Computed values

formula	case	functional	remark	reaction enthalpy at 298 K [eV]
reaction Ru(CO)5(g) + 6 AlH3(N(CH3)3)(g) → RuAl6(s) + 6 N(CH3)3(g) + 5 CO(g) + 9 H2(g)	-	ωB97M(2) with measured sublimation enthalpies and rev-vdW-DF2's formation energy of the solid	the same calculation in ωB97M-V missed its lab check	1.14
reaction Ru(dmpd)2(g) + 3/2 CH3OH(g) → Ru(s) + 7 C2H4(g) + 3/2 CO(g)	dmpd: 2,4-dimethylpentadienyl	ωB97M-V with measured sublimation enthalpies	this method missed its lab check	3.40
the reaction MoH2Cp2(g) + 4 SiH3Cl(g) → MoSi2(s) + CpH(g) + 2 SiCl2(g) + 5/2 C2H2(g) + 13/2 H2(g)	-	ωB97M-V with measured sublimation enthalpies and rev-vdW-DF2's formation energy of the solid	this method missed its lab check	5.42
reaction Ir(MeCp)(chd)(g) + 9/2 CH3CH2OH(g) → Ir(s) + 9/2 CH3CHO(g) + 6 C2H4(g)	chd: 1,3-cyclohexadiene	ωB97M-V with measured sublimation enthalpies	this method missed its lab check	4.28
the reaction Rh(acac)(cod)(g) + 11 HCOOH(g) → Rh(s) + 24 CO(g) + 41/2 H2(g)	acac: acetylacetonate, cod: 1,5-cyclooctadiene	ωB97M-V with measured sublimation enthalpies	this method missed its lab check	19.44
reaction Nb(CH3)3Cl2(g) + 6 SiH3Cl(g) → NbSi2(s) + 3 SiH2Cl2(g) + SiCl2(g) + 9/2 H2(g) + 3 CH4(g)	-	CCSD(T) with measured sublimation enthalpies and rev-vdW-DF2's formation energy of the solid	-	-4.16
reaction Ni(Me-amd)2(g) + 2 SiH3N(CH3)2(g) → NiSi2(s) + 2 HMe-amd(g) + 2 CH3NCH2(g) + 3 H2(g)	HMe-amd: N,N'-dimethylacetamidine, Me-amd: N,N'-dimethylacetamidinate	ωB97M(2) with measured sublimation enthalpies and rev-vdW-DF2's formation energy of the solid	the same calculation in ωB97M-V missed its lab check	0.84
the reaction MoOCl4(g) + 1/2 (CH3)3CNH2(g) → Mo(s) + 1/2 CH3CN(g) + CO(g) + 4 HCl(g)	-	ωB97M(2) with measured sublimation enthalpies	the same calculation in ωB97M-V missed its lab check	2.03
reaction Co(CH2CHCH2)(CO)3(g) + 2 SiH3CH3(g) → CoSi2(s) + 3/2 C2H4(g) + C2H2(g) + 3 CO(g) + 9/2 H2(g)	-	ωB97M-V with measured sublimation enthalpies and rev-vdW-DF2's formation energy of the solid	this method missed its lab check	2.24
the reaction 7 Al(CH3CH(CH2)CH3)3(g) + Ti(CH3)2Cp2(g) → Al3Ti(s) + 2 Al(CH3CH(CH2)CH3)2(CH3)(g) + 2 AlCp(g) + 17 CH3C(CH2)CH3(g) + 17/2 H2(g)	-	ωB97M-V with measured sublimation enthalpies and rev-vdW-DF2's formation energy of the solid	this method missed its lab check	12.65
the reaction Ti(N(CH3)2)4(g) + 2 SiH4(g) → TiSi2(s) + 4 CH3NCH2(g) + 6 H2(g)	-	CCSD(T) with measured sublimation enthalpies and rev-vdW-DF2's formation energy of the solid	-	3.70
reaction 3 Rh(CH2CHCH2)(CO)2(g) + 4 SiH3CH3(g) → Rh3Si4(s) + 13/3 CH3CHCH2(g) + 6 CO(g) + 13/2 H2(g)	-	ωB97M(2) with measured sublimation enthalpies and rev-vdW-DF2's formation energy of the solid	the same calculation in ωB97M-V missed its lab check	-2.34
reaction 3 Ir(acac)3(g) + 5/2 Si2H6(g) → Ir3Si5(s) + 9/2 CH3CHCH2(g) + 9 CH2CO(g) + 9/2 C2H4(g) + 9/2 CO2(g) + 15/2 H2(g)	acac: acetylacetonate	ωB97M(2) with measured sublimation enthalpies and rev-vdW-DF2's formation energy of the solid	the same calculation in ωB97M-V missed its lab check	9.18
reaction 2 NiCp2(g) + 1/2 Si2Cl6(g) + 7/2 H2(g) → Ni2Si(s) + 4 CpH(g) + 3 HCl(g)	-	ωB97M(2) with measured sublimation enthalpies and rev-vdW-DF2's formation energy of the solid	the same calculation in ωB97M-V missed its lab check	0.82
reaction Pt(PF3)4(g) + 2 SiH3Cl(g) → PtSi(s) + 4 PF3(g) + SiCl2(g) + 3 H2(g)	-	ωB97M-V with measured sublimation enthalpies and rev-vdW-DF2's formation energy of the solid	this method missed its lab check	1.32
reaction 1/2 [Al(N(CH3)2)3]2(g) + IrCp(CO)2(g) → IrAl(s) + CpH(g) + 3 CH3NCH2(g) + 2 CO(g) + H2(g)	-	ωB97M-V with measured sublimation enthalpies and rev-vdW-DF2's formation energy of the solid	this method missed its lab check	4.19